Crystal; Space group; Method; Result
tetragonal LaMg₆Ga₂; P4/mmm; r2SCAN meta-GGA; "electric field gradient Vzz at La 5.98 ×10²¹ V/m²; electric field gradient asymmetry η at the lanthanum nucleus 0.00; magnitude of the La quadrupole coupling constant 29.8 MHz; highest nuclear quadrupole resonance frequency of lanthanum 6.38 MHz; electric field gradient Vzz at Ga 2.86 ×10²¹ V/m²; electric field gradient asymmetry η at the gallium nucleus 0.00"
tetragonal FrLiCdPo₂; I4̄m2; r2SCAN+rVV10; "electric field gradient Vzz at Cd 1.19 ×10²¹ V/m²; electric field gradient asymmetry η at the cadmium nucleus 0.00; electric field gradient Vzz at Po -50.0 ×10²¹ V/m²; electric field gradient asymmetry η at the polonium nucleus 0.64"